Computed values

Calculations on Sn2AsTe (space group No. 160) with PET-MAD-S 1.6 (machine-learned potential) yield an elastic constant C11 of 62.84 GPa, an elastic constant C12 of 23.31 GPa, an elastic constant C13 of 12.58 GPa, an elastic constant C33 of 30.48 GPa and an elastic constant C44 of -1.14 GPa.
With MACE-MPA-0 (machine-learned potential), we obtain for RbCuCl3 (space group No. 139) an elastic constant C11 of 35.09 GPa, an elastic constant C12 of 11.15 GPa, an elastic constant C13 of 4.88 GPa, an elastic constant C33 of 28.76 GPa and an elastic constant C44 of 7.87 GPa.
With MACE-MPA-0 (machine-learned potential), we obtain for Y5Sc4In4 (space group No. 87) an elastic constant C11 of 49.03 GPa, an elastic constant C12 of 45.16 GPa, an elastic constant C13 of 42.20 GPa, an elastic constant C33 of 89.07 GPa and an elastic constant C44 of 43.02 GPa.
With MACE-MPA-0 (machine-learned potential), we obtain for SrAu6Si (space group No. 166) an elastic constant C11 of 122.6 GPa, an elastic constant C12 of 69.90 GPa, an elastic constant C13 of 69.98 GPa, an elastic constant C33 of 89.00 GPa and an elastic constant C44 of -0.98 GPa.
Calculations on SrCo2N2 (space group No. 140) with r²SCAN (remark: doubtful: the cell is unstable against strain in DFT) yield an elastic constant C11 of 244.2 GPa, an elastic constant C12 of 309.8 GPa, an elastic constant C13 of 29.21 GPa, an elastic constant C33 of 89.78 GPa and an elastic constant C44 of 14.33 GPa.
With PET-OMat-S (machine-learned potential), we obtain for In12Se3S (space group No. 166) an elastic constant C11 of 40.47 GPa, an elastic constant C12 of 19.05 GPa, an elastic constant C13 of 23.13 GPa, an elastic constant C33 of 38.30 GPa, an elastic constant C44 of 9.82 GPa and a highest zone-centre vibration of the computed cell of 122.5 cm⁻¹.
With PET-OMat-S (machine-learned potential), we obtain for La2Ni2Ga (space group P4/mbm) an elastic constant C11 of 45.91 GPa, an elastic constant C12 of 79.88 GPa, an elastic constant C13 of 62.67 GPa, an elastic constant C33 of 102.7 GPa and an elastic constant C44 of 30.81 GPa.
Calculations on ScHfAg4 (space group No. 123) with PET-OMAD-S (machine-learned potential) yield an elastic constant C11 of 121.5 GPa, an elastic constant C12 of 121.4 GPa, an elastic constant C13 of 80.27 GPa, an elastic constant C33 of 191.9 GPa and an elastic constant C44 of 59.29 GPa.
Calculations on LaRhBN (space group No. 129) with PET-OMAD-S (machine-learned potential) yield an elastic constant C11 of 214.6 GPa, an elastic constant C12 of 119.7 GPa, an elastic constant C13 of 82.58 GPa, an elastic constant C33 of 281.0 GPa and an elastic constant C44 of -49.82 GPa.
Calculations on PtCu4Ga (space group No. 164) with SevenNet-l3i5 (machine-learned potential) yield an elastic constant C11 of 207.1 GPa, an elastic constant C12 of 121.0 GPa, an elastic constant C13 of 91.58 GPa, an elastic constant C33 of 288.6 GPa and an elastic constant C44 of 12.36 GPa.
With MACE-MPA-0 (machine-learned potential), we obtain for Cs2LiAgBr3Cl (space group P4mm) an elastic constant C11 of 17.50 GPa, an elastic constant C12 of 20.10 GPa, an elastic constant C13 of 7.90 GPa, an elastic constant C33 of 27.11 GPa, an elastic constant C44 of 4.24 GPa and a highest zone-centre vibration of the computed cell of 379.2 cm⁻¹.
With PET-MAD-S 1.6 (machine-learned potential), we obtain for RaWF6 (space group No. 166) an elastic constant C11 of 74.26 GPa, an elastic constant C12 of 42.06 GPa, an elastic constant C13 of 37.82 GPa, an elastic constant C33 of 77.51 GPa and an elastic constant C44 of 1.63 GPa.
Calculations on Ba8Ir4AlGa3 (space group No. 160) with PET-OMAD-S (machine-learned potential) yield an elastic constant C11 of 51.25 GPa, an elastic constant C12 of 30.42 GPa, an elastic constant C13 of -0.18 GPa, an elastic constant C33 of -0.04 GPa, an elastic constant C44 of -0.05 GPa and a highest zone-centre vibration of the computed cell of 298.7 cm⁻¹.
Calculations on TiNi2Si2 (space group No. 139) with SevenNet-0 (machine-learned potential) yield an elastic constant C11 of 170.8 GPa, an elastic constant C12 of 221.1 GPa, an elastic constant C13 of 176.8 GPa, an elastic constant C33 of 235.8 GPa and an elastic constant C44 of 32.69 GPa.
With GGA-PBEsol, we obtain for NaF3 (space group No. 166) an elastic constant C11 of 33.40 GPa, an elastic constant C12 of 18.93 GPa, an elastic constant C13 of 24.76 GPa, an elastic constant C33 of 77.63 GPa and an elastic constant C44 of 0.82 GPa.
With PET-OMat-S (machine-learned potential), we obtain for Mg3YZn3 (space group P63/m) an elastic constant C11 of 44.66 GPa, an elastic constant C12 of 44.63 GPa, an elastic constant C13 of 40.02 GPa, an elastic constant C33 of 94.89 GPa and an elastic constant C44 of 24.89 GPa.